DFT results

According to vdW-DF2, Ta(NtBu)(NEt2)3 adsorbed on TiN(111), with a full layer of O in the places of the next N (coverage 0.68 per nm², intact) (remark: an idealized termination; a bond of the surface opens) has a shortest bond length between an N atom of the adsorbate and an Ti atom of the surface of 2.14 Å.